Simulation summary

Task: estimate the ωB97M-V//r2SCAN+rVV10 result for the reaction Hf(NMe2)4 → Hf(NMe2)3* + NMe2* (dissociative adsorption) on unpassivated β-Si3N4(0001) (surface cell area 1.50 nm²) (remark: r2SCAN+rVV10 missed its lab check on barriers; a higher saddle may lie on the way; other bonds change too; the saddle may be that of another motion).
Answer: reverse barrier height Eb,rev 0.48 eV

Task: estimate the HSE06-D3(BJ)//r2SCAN+rVV10 result for the etch step *Al + *OH + HF(g) + HF(g) → *Al-F + HF(g) + H2O(g) (HF turning OH into H2O, with a second HF as the proton's relay) on AlN(0001) with 0.75 ML OH and 0.25 ML H2O on the top-layer Al sites (1.00 nm² supercell) (remark: not checked against measurements; a higher saddle may lie on the way; other bonds change too; the polar slab has an unscreened field; the saddle covers only a later part of the step; the saddle covers only part of the step; the surface is metastable, as it has a lower form).
Answer: E(TS) − E(adsorbed products) 0.68 eV

Task: estimate the r2SCAN result for the oxygen vacancy (V_O) close to the interface of ZnO(11-20) with amorphous Al2O3 (5.3 Å into the amorphous Al2O3 from interface 1, total charge +1, reaction: H in the O vacancy → the vacancy + H on a nearby anion) (remark: one path at one site in one model; the products have a lower arrangement; not checked against measurements).
Answer: back-reaction barrier, Eb,rev 1.15 eV and reaction energy 1.89 eV

Task: estimate the HISS result for an As dangling bond (backed by two Ga and one Al) near the interface of Al2O3 on As-terminated GaAs(001) (1.0 Å into the GaAs from interface 2, the lower As-terminated (001) face of GaAs against Al2O3, total charge 0, reaction: As-H → bare As + H in a nearby bond) (remark: one path at one site in one model; the bonds that change differ from those named; the products have a lower arrangement; not checked against measurements).
Answer: back-reaction barrier, Eb,rev 0.63 eV and reaction energy 1.18 eV

Task: estimate the LC-ωPBE result for a dangling bond on an N atom bonded to two Si, near the Si4O5N2–Si(001) interface (4.6 Å into the amorphous Si4O5N2 from interface 2, total charge 0, reaction: N• + H2 → N-H + H) (remark: one path at one site in one model; not checked against measurements).
Answer: back-reaction barrier, Eb,rev 0.97 eV

Task: estimate the HSE06 result for regular network O atom close to the interface of amorphous SiO2 on amorphous InGaZnO4 (2.2 Å into the amorphous InGaZnO4 from interface 1, total charge +1, reaction: O-H → H on another O, sought towards the channel's middle) (remark: one path at one site in one model; the products have a lower arrangement; not checked against measurements).
Answer: back-reaction barrier, Eb,rev 0.40 eV and reaction energy 0.12 eV

Q: What does HSE06 give for a Ge•(Si₂Ge) dangling bond near the relaxed Si0.25Ge0.75(001)/SiO2 boundary (1.4 Å into the Si0.25Ge0.75 from interface 1, total charge +1, reaction: Ge-H + H in a bond of the channel → bare Ge + H2) (remark: one path at one site in one model; this method missed its lab check)?
A: The back-reaction barrier, Eb,rev is 0.88 eV.

Task: estimate the r2SCAN+rVV10 result for V_O defect in the interface region of a-Al2O3 on a-InGa3Zn2O8 (0.7 Å into the amorphous Al2O3 from interface 1, total charge 0, reaction: the O vacancy + H2 → 2 H on its cations) (remark: one path at one site in one model; not checked against measurements).
Answer: back-reaction barrier, Eb,rev 2.10 eV

Q: What does r2SCAN give for an O vacancy near the interface of GeO2 on Ge(001) (0.6 Å into the amorphous GeO2 from interface 1, total charge 0, reaction: Ge-Ge + H2O → Ge-OH + H-Ge) (remark: one path at one site in one model; an end point may not be fully relaxed; may include a change elsewhere in the stack; not checked against measurements)?
A: The back-reaction barrier, Eb,rev is 1.01 eV.

Q: What does RPBE give for a near-interface N dangling bond with mixed back bonds (two Si, one Ga) for Si3N4 on polar-oriented GaN (1.5 Å into the amorphous Si3N4 from interface 1, the Ga face, (0001), of GaN against Si3N4, total charge 0, reaction: N• + H2 → N-H + H) (remark: one path at one site in one model; the released atom ends up bonded, not free; not checked against measurements)?
A: The back-reaction barrier, Eb,rev is 1.80 eV.

Task: estimate the r2SCAN+rVV10 result for the reaction Ge2H6(g) + Cl* → GeH3* + GeH3Cl(g) (exchange with a surface group; the two bonds swap partners) at a surface Si atom that is rebonded to a step on Cl-covered Si(001)-2×1 with rebonded SB steps (4.73 nm² cell) (remark: not checked against measurements; other bonds change too; the product isn't quite the equation's).
Answer: reverse activation barrier measured from the adsorbed final state 0.72 eV

Task: estimate the RPBE//r2SCAN+rVV10 result for the etch step (*O)HfF3 + HF(g) + H2O(g) → *OH + HfF4(g) + H2O(g) (HF breaking the last Hf-O back bond, with H2O as the proton's relay; once the site has reacted with 2 HF; Hf in place of the reacting Si atom; the site also has a dative bond to *OH) on α-cristobalite SiO2(101) surface with 4.9 single silanols/nm² (1.63 nm² supercell) (remark: r2SCAN+rVV10 missed its lab check on barriers; a barrierless path may exist; a higher saddle may lie on the way; the reference surface relaxed to a lower form; the saddle covers only a later part of the step; the saddle covers only part of the step).
Answer: backward barrier from a reaction intermediate 0.74 eV

Task: estimate the r2SCAN+rVV10 result for three-coordinated Si defect (2 × Si, 1 × O neighbors) near the interface of Si(001) with HfO2 (0.6 Å into the Si from interface 2, the lower (001) face of Si against HfO2, total charge 0, reaction: Si-H + H′2 → Si-H′ + HH′) (remark: one path at one site in one model; the products have a lower arrangement; the same calculation in HSE06 missed its lab check).
Answer: back-reaction barrier, Eb,rev 1.32 eV

Q: What does r2SCAN give for regular Al-O bond near the a-Al2O3/a-In3GaZn2O8 interface (2.8 Å into the amorphous Al2O3 from interface 2, total charge 0, reaction: Al-O + H2 → Al-H + H-O) (remark: one path at one site in one model; the products have a lower arrangement; not checked against measurements)?
A: The back-reaction barrier, Eb,rev is 0.06 eV and the reaction energy is 0.53 eV.

Task: estimate the rev-vdW-DF2//r2SCAN+rVV10 result for the etch step (*Ge)2SiF2 + HF(g) + H2O(g) → (*Ge)SiF3 + *GeH + H2O(g) (HF breaking the Si-Ge back bond, with H2O as the proton's relay; once the site has reacted with 1 HF) on Si0.5Ge0.5(100)-(2×1) surface, each dimer atom capped by one H (bonded neighbors of one Si in the initial state: F (1.60 Å), F (1.60 Å), Ge (2.37 Å), Ge (2.37 Å), lateral cell area 1.22 nm²) (remark: r2SCAN+rVV10 missed its lab check on barriers; a higher saddle may lie on the way; one random arrangement of the alloy; the saddle covers only a later part of the step; the saddle covers only part of the step).
Answer: reverse reaction barrier with the products still adsorbed 1.33 eV

Q: What does HSE06-D3(BJ)//r2SCAN+rVV10 give for the etch step *MgBr + HBr(g) → *MgBr-Br + H (on 1 O) (HBr splitting its H-Br bond; once the site has reacted with 1 HBr) on adsorbate-free MgO(100) (1.41 nm² supercell) (remark: not checked against measurements; a barrierless path may exist; a lower path may exist; the product isn't quite the equation's)?
A: The backward barrier from a reaction intermediate is 0.99 eV.

Q: What does r2SCAN+rVV10 give for the etch step *RuO3 + *Cl → RuO3Cl(g) (the Ru is an adatom, and takes Cl from the terrace) on Ru(0001) with 6.0 Cl per nm² on its terrace (1.01 nm² cell) (remark: not checked against measurements; a higher saddle may lie on the way; the product is barely a minimum; the saddle may be that of another motion)?
A: The reverse reaction barrier with the products still adsorbed is 0.01 eV.

Task: estimate the LC-ωPBE result for a Ge dangling bond back-bonded to three Si atoms near the SiO2/relaxed Si0.75Ge0.25(001) interface (0.5 Å into the Si0.75Ge0.25 from interface 2, total charge 0, reaction: Ge• + H2 → Ge-H + H) (remark: one path at one site in one model; the end is hardly a minimum; the same calculation in HSE06 missed its lab check).
Answer: back-reaction barrier, Eb,rev 0.04 eV and reaction energy 1.25 eV

Task: estimate the HSE06 result for a Si dangling bond (backed by two Si and one O) near the interface of HfO2/SiO2 on Si(001) (0.6 Å into the Si from interface 1, the upper (001) face of Si against SiO2, total charge 0, reaction: Si-H → bare Si + H on a nearby anion) (remark: one path at one site in one model; the products have a lower arrangement; this method missed its lab check).
Answer: back-reaction barrier, Eb,rev 0.14 eV and reaction energy 3.14 eV

Q: What does HISS give for a Si dangling bond (backed by two Ge and one O) near the interface of HfO2/SiO2 on Si0.75Ge0.25(001) strained to Si (0.4 Å into the Si0.75Ge0.25 from interface 4, the lower (001) face of Si0.75Ge0.25 against SiO2, total charge 0, reaction: Si-H + H2O → Si-OH + H2) (remark: one path at one site in one model; more than one step, with one saddle converged; the products have a lower arrangement; not checked against measurements)?
A: The back-reaction barrier, Eb,rev is 1.58 eV.

Q: What does rev-vdW-DF2//r2SCAN+rVV10 give for the ligand transfer O* + SOCl2 → O-SOCl* + Cl*, which hands Cl to a top W atom (originally bonded to 5 O) on clean (001) facet of m-WO3 (surface unit cell of 1.08 nm²) (remark: not checked against measurements; other bonds change too)?
A: The transition-state energy relative to the final state, ETS − EFS is 0.47 eV.

Q: What does RPBE give for V_O defect in the interface region of a-HfO2 on a-In2O3 (1.6 Å into the amorphous In2O3 from interface 2, total charge 0, reaction: the O vacancy + H2 → 2 H on its cations) (remark: one path at one site in one model; may include a change elsewhere in the stack; not checked against measurements)?
A: The back-reaction barrier, Eb,rev is 0.58 eV.

Task: estimate the r2SCAN+rVV10 result for a Si dangling bond (backed by three Si, a centre of the Pb family) near the interface of Si2N2O on Si(001) (0.8 Å into the Si from interface 1, total charge 0, reaction: Si• + H2 → Si-H + H) (remark: one path at one site in one model; the released atom ends up bonded, not free; an end point may not be fully relaxed; more than one step, with one saddle converged; the products have a lower arrangement; the same calculation in HSE06 missed its lab check).
Answer: back-reaction barrier, Eb,rev 0.68 eV

Q: What does RPBE give for an AsGaIn≡As• centre near the interface of Al2O3 on As-terminated In0.5Ga0.5As(001) (1.4 Å into the In0.5Ga0.5As from interface 2, the lower As-terminated (001) face of In0.5Ga0.5As against Al2O3, total charge 0, reaction: among the atoms of As• + H2O, a step that breaks O-H and forms As-H) (remark: one path at one site in one model; a more direct path may be much lower; not checked against measurements)?
A: The back-reaction barrier, Eb,rev is 0.27 eV.

Task: estimate the HSE06 result for a Si dangling bond (backed by three Si, a centre of the Pb family) near the interface of SiO2 on Si(001) (0.9 Å into the Si from interface 1, total charge +1, reaction: Si-H + H on an anion → bare Si + H2) (remark: one path at one site in one model; the H2 is bound to the site; may include a change elsewhere in the stack; this method missed its lab check).
Answer: back-reaction barrier, Eb,rev 0.48 eV

Task: estimate the rev-vdW-DF2//r2SCAN+rVV10 result for the etch step *AlCl + *OH + HF(g) + HF(g) → *AlCl-F + HF(g) + H2O(g) (HF turning OH into H2O, with a second HF as the proton's relay) on surface-chlorinated α-Al2O3(0001) with terminal Cl and bridging OH coverages of 5.1 and 5.1 nm⁻², respectively (1.37 nm² supercell) (remark: not checked against measurements; the product is barely a minimum).
Answer: E(TS) − E(adsorbed products) 0.02 eV

Task: estimate the RPBE//r2SCAN+rVV10 result for the reaction O-H* + O-Zr(NMe2)3* → (O)2Zr(NMe2)2* + HNMe2 (later ligand exchange; following O-H* + Zr(NMe2)4 → O-Zr(NMe2)3* + HNMe2; the grafted Zr is bonded to one O and one OH of the surface) on amorphous InGaZnO4 with 6.9 OH per nm² (1.16 nm² cell) (remark: r2SCAN+rVV10 missed its lab check on barriers; a lower path may exist; may be largely strain; one patch of a glass that a learned potential made; other bonds change too; the saddle may be that of another motion).
Answer: reverse activation barrier measured from the adsorbed final state 0.94 eV and effective energy barrier including the desorption step (largest climb from any state to any later state) 0.12 eV

Q: What does RPBE give for regular Al-O bond near the a-Al2O3/a-SiO2 interface (0.6 Å into the amorphous Al2O3 from interface 1, total charge 0, reaction: Al-O + H2O → Al-OH + H-O) (remark: one path at one site in one model; the bonds that change differ from those named; an end point may not be fully relaxed; more than one step, with one saddle converged; the path dips below its end; not checked against measurements)?
A: The back-reaction barrier, Eb,rev is 0.53 eV.

Q: What does HISS give for V_O defect in the interface region of a-La2O3 on a-SiO2 (1.8 Å into the amorphous La2O3 from interface 1, total charge 0, reaction: the O vacancy + H2 → 2 H on its cations) (remark: one path at one site in one model; the products have a lower arrangement; a lower spin state wasn't relaxed; not checked against measurements)?
A: The back-reaction barrier, Eb,rev is 2.80 eV.

Task: estimate the ωB97M-V//r2SCAN+rVV10 result for the etch step *HfF5 + *O + HF(g) + HF(g) → *HfF5-F + *O-H + HF(g) (HF splitting its H-F bond over HfF5 and O, with a second HF as the proton's relay) on F-terminated m-HfO2(-111) (18.3 F nm⁻²) (surface unit cell of 1.31 nm²) (remark: not checked against measurements; other bonds change too; the barrier may be largely the molecule's release from another site; the product isn't quite the equation's; the surface is metastable, as it has a lower form).
Answer: barrier for the reverse step, starting from an intermediate 0.54 eV

Task: estimate the HSE06 result for an N(Si)2 dangling-bond defect near the interfaces of Si3N4 with the polar faces of Al0.25Ga0.75N (5.5 Å into the amorphous Si3N4 from interface 1, the metal face, (0001), of Al0.25Ga0.75N against Si3N4, total charge 0, reaction: N• + H2 → N-H + H) (remark: one path at one site in one model; an end point may not be fully relaxed; more than one step, with one saddle converged; the path dips below its end; not checked against measurements).
Answer: back-reaction barrier, Eb,rev 1.17 eV

Task: estimate the rev-vdW-DF2//r2SCAN+rVV10 result for the reaction Ge2H6(g) → GeH3* + GeH3* (dissociative adsorption) at the two atoms of one dimer (bare Si and bare Si) on Si0.25Ge0.75(001)-2×1 with co-adsorbed H on surrounding sites (surface cell area 2.51 nm²) (remark: r2SCAN+rVV10 missed its lab check on barriers; a lower path may exist; one random arrangement of the alloy; other bonds change too; the product isn't quite the equation's).
Answer: reverse barrier height Eb,rev 1.34 eV